Computed values

1. Fe2 Si1 Ti1(311) slab in Fm$\bar{3}$m, nonmagnetic calculation: DFT-PBEsol E$_{surf}$ 3.6 J/m^2
2. Ca2 Co1 Si1 in R3m: DFT-r2SCAN largest site-resolved magnetic moment 0.85 μ_B, magnetization 0.00 T, magnitude of the spin polarization at the Fermi level 0.00 %, energy of the lowest non-ferromagnetic order relative to the ferromagnetic state -10 meV per magnetic atom
3. Zn8Ga4TaSb3N16 in P1: DFT-r2SCAN volume 12 Å³/atom
4. Ba3NTe in Cmcm, (010) surface: DFT-r2SCAN vacuum work function 1.9 eV
5. Al1 Pt2 Zn1(101) slab in P4/mmm: r2SCAN+rVV10 vacuum work function 4.7 eV
6. Ag2 K1 S4 Sb1 in I$\bar{4}$2m: DFT-r2SCAN D$_{calc}$ 4.13 g/cm3, cohesive energy 3.10 eV per atom
7. ordered Hg$_{0.625}$Cd$_{0.125}$Zn$_{0.25}$S in P$\bar{4}$2m: DFT-HSE06 calculated energy band gap 1.2 eV
8. Bi1 Co1 S1(210) slab in P2$_{1}$3, nonmagnetic calculation: r2SCAN+rVV10 ionization potential (IP) 4.6 eV
9. Ba1 Cu1 Ga1 Na2 Si3 in Pmn2$_{1}$: DFT-HSE06 calculated energy band gap 0.8 eV
10. Ir3 O8 Ru1 in Immm: DFT-r2SCAN net magnetic moment μ 0.0 Bohr magnetons per atom
11. Ca2 In1 Pb2 Te6 Y1(131) slab in C2/m: DFT-r2SCAN E$_{surf}$ 0.3 J/m^2
12. Ag1 Ni1 O4 V1 in P4$_{1}$22: DFT-r2SCAN calculated energy band gap 1.3 eV
13. Ge2 Y1 Zr1 in P2$_{1}$/m: DFT-r2SCAN D$_{calc}$ 6.54 g/cm3, signed distance to the hull of all other phases (positive above) 18 meV per atom, cohesive energy 5.30 eV per atom, total density of states (TDOS) at E$_{F}$ 0.35 per eV per atom
14. Pd5 Tl3 in Pmma: revTPSS volume 18 Å³/atom
15. Mo1 O3(11$\bar{1}$) slab in Cc: DFT-r2SCAN E$_{surf}$ 0.4 J/m^2
16. Hf7 O32 Sr16 V1 in P2/m: PBE0 (remark: the magnetic order is undecided) largest site-resolved magnetic moment 0.78 μ_B, magnetization 0.01 T